Calculated properties

| Formula | Space group | Case | Functional | Surface energy [J/m²] |
|---|---|---|---|---|
| NaSb(001) surface | P21/c | thickness t = 11.2 Å | DFT (PBE) | 0.2 |